{"compound": "a-InGaZnO4 cooled at a rate of 270 × 10¹² K/s", "system": "O atom (neighbours Ga at 1.93 Å (which has 4 O), Ga at 2.00 Å (6 O), In at 2.23 Å (5 O), In at 2.55 Å (5 O); 2.48 Å from the defect) at an O vacancy (charge 0; the missing O was bonded to 1 In, 1 Ga and 2 Zn; nearest metals Zn at 1.8 Å, Ga at 1.9 Å, In at 2.0 Å, Zn at 2.5 Å and Zn at 3.7 Å), 1 eV broadening, energy scale calibrated to ZnO's measured peak", "method": "r2SCAN with a full core hole", "remark": "such values missed their lab check; a learned potential made the glass", "E_onset (O K-edge, σ = 0.25 Mb) [eV]": 531.11, "centroid energy of the O K-edge absorption spectrum between 528 and 548 eV [eV]": 538.53, "O K-edge NEXAFS peak position (1st of 3) [eV]": 533.7, "O K-edge absorption peak energy (2nd of 3 peaks) [eV]": 537.7, "energy of the 3rd of 3 absorption maxima at the oxygen K edge [eV]": 539.5}